Calculated properties

formula  symmetry  functional  V/N [Å3/atom]
Ta3CoB2  #38  r²SCAN  12.4
Li5Ca2Pu3N7  #160  r²SCAN  12.5